Compound	Space group	Functional	Result
Zr5MnFe4	P4/mmm	DFT-r2SCAN	Bader partial charge averaged over Zr sites 1.16 e; Bader partial charge averaged over Mn sites -0.81 e; Bader partial charge averaged over Fe sites -1.25 e
Ag5Si2S7	#9	DFT-r2SCAN	Bader partial charge averaged over Ag sites 0.48 e; Bader partial charge averaged over Si sites 2.66 e; Bader partial charge averaged over S sites -1.10 e
Zr4In2CP	P-3m1	DFT-r2SCAN	Bader partial charge averaged over Zr sites 1.51 e; Bader partial charge averaged over In sites -0.95 e; Bader partial charge averaged over C sites -2.26 e; Bader partial charge averaged over P sites -1.87 e
Cs2SrYbSb2	P-4m2	r2SCAN+rVV10	Bader partial charge averaged over Cs sites 0.69 e; Bader partial charge averaged over Sr sites 1.33 e; Bader partial charge averaged over Yb sites 1.26 e; Bader partial charge averaged over Sb sites -1.98 e
Bi6Au5	#12	r2SCAN+rVV10	Bader partial charge averaged over Au sites -0.56 e; Bader partial charge averaged over Bi sites 0.46 e
BiCa2BaAs	#99	r2SCAN+rVV10	Bader partial charge averaged over Ba sites 1.34 e; Bader partial charge averaged over Ca sites 1.38 e; Bader partial charge averaged over Bi sites -2.01 e; Bader partial charge averaged over As sites -2.08 e
C12H32CuF2N4O4	#2	r2SCAN+rVV10	Bader partial charge averaged over N sites -1.17 e; Bader partial charge averaged over H sites 0.24 e; Bader partial charge averaged over Cu sites 1.00 e; Bader partial charge averaged over C sites 0.21 e; Bader partial charge averaged over O sites -1.25 e; Bader partial charge averaged over F sites -0.81 e
Bi4V2O11	P21/c	DFT-r2SCAN	Bader partial charge averaged over Bi sites 2.01 e; Bader partial charge averaged over V sites 2.26 e; Bader partial charge averaged over O sites -1.14 e